DFT results

DFT (PBEsol) run on Ga4BAs5 (R3m) (remark: doubtful: the gap is so narrow that the bands may be crossed or inverted) finished: calculated smallest direct gap = 0.092 eV
PET-MAD-S 1.6+D3(BJ) (machine-learned potential) run on F2O3Te2 (No. 2), (001) in-plane biaxial strain of +2%, no out-of-plane cell relaxation (remark: without LO-TO splitting) finished: highest zone-center phonon = 735 cm-1
PBEsol+D3 run on As2Ba2In2P2Sr (No. 8) (remark: doubtful: it includes the strain energy of another functional's geometry) finished: formation energy = -0.85 eV/atom
r²SCAN+D3(BJ) run on CaClI (No. 12) (remark: doubtful) finished: electron effective mass = 0.81 m_e
MACE-MPA-0+D3(BJ) (machine-learned potential) run on SmYO2Br2 (Imma), +0.5% biaxial strain in the (001) plane finished: volume = 20.7 Å³/atom
DFT (PBEsol) run on Ag2La3Ni (No. 123) finished: volume = 24.5 Å³/atom
HSE06 hybrid DFT run on K2MgS4Sn (No. 121) (remark: doubtful: it includes the strain energy of another functional's geometry) finished: formation energy = -1.15 eV/atom
r2SCAN meta-GGA run on AuCu5In2 (No. 139) finished: density of states within about 0.2 eV of the Fermi level = 0.268 states/eV per atom